Computed values

Task: estimate the DFT (r2SCAN) result for the H<sub>i</sub><sup>0</sup> defect in tetragonal Ba<sub>2</sub>SnBi<sub>2</sub> (P4/mbm) (30-atom supercell, elemental reference states) (remark: doubtful).
Answer: energy of formation 0.34 eV

Task: estimate the vdW-DF-C09 result for orthorhombic BaScAgS<sub>2</sub>Se(110) (Cmcm) (3.8 Å slab).
Answer: electron affinity χ 3.14 eV

Q: What does HSE06+D3 give for trigonal Mg<sub>2</sub>Ga<sub>2</sub>S<sub>5</sub> (P-3m1)?
A: The lattice parameter a is 3.687 angstrom, the length of lattice vector c is 15.31 angstrom, the crystallographic density D<sub>x</sub> is 3.210 g cm⁻³, the average nearest-neighbour interatomic distance is 2.337 angstrom and the mean interlayer distance is 15.31 angstrom.

Q: What does HISS give for tetragonal Ti<sub>2</sub>IrSi<sub>2</sub>(100) (P4/mbm) (12.2 Å slab)?
A: The density of states within about 0.2 eV of the Fermi energy is 0.316 states/eV per atom.

Task: estimate the DFT (PBEsol) result for monoclinic AuCu<sub>4</sub> (C2/m) (remark: doubtful: it relaxed to a cell whose proportions differ from the given one's by over 8%).
Answer: density of states within about 0.4 eV of the Fermi energy 0.290 states/eV per atom

Task: estimate the DFT (PBEsol) result for a (010)-oriented slab of Ba<sub>3</sub>In<sub>2</sub>Bi<sub>4</sub> (ca. 7 Å thick, in the ordered crystal's own setting, outermost In sites occupied by Al).
Answer: average nearest-neighbour interatomic distance 3.027 angstrom, vertical height h between the lowest and highest atoms 5.071 angstrom and nearest-neighbour distance from a substitution site to the rest of the slab 2.762 angstrom

Task: estimate the HISS result for orthorhombic La<sub>4</sub>PtPd<sub>3</sub> (Pmm2).
Answer: density of states within about 0.4 eV of the Fermi energy 0.601 states/eV per atom

Task: estimate the hybrid DFT (HSE06) result for Co substituting for Cu (site 2 of 2) in Cu2NiSnO4 (P2/m) (25% Co).
Answer: theoretical largest energy gap near the Fermi level 0.825 eV, theoretical electronic gap between occupied and empty levels 0.825 eV, net spin magnetization integrated over the cell 6 μB and largest local spin magnetic moment μ<sub>spin</sub> 2.017 μB